Computed values

When ClF3(ads) on clean W(110) (coverage 0.88 per nm², reacted: split into Cl (on W) and 3 × F (on W), 3 Cl-F bonds opened) is calculated with r²SCAN+rVV10, the minimum Cl-W distance between adsorbate Cl and surface W is 2.48 Å and the minimum F-W distance between adsorbate F and surface W is 2.10 Å.